First-principles data

monoclinic ZrNbIr10 (C2/m, No. 12) was studied in AM05, where its computed band gap equals 0.00 eV.

Within HISS+SOC, the (010) surface of monoclinic Rb2CdSbH (P21/m, No. 11) (9.4-Å-thick slab) is found to have a computed band gap of 1.75 eV.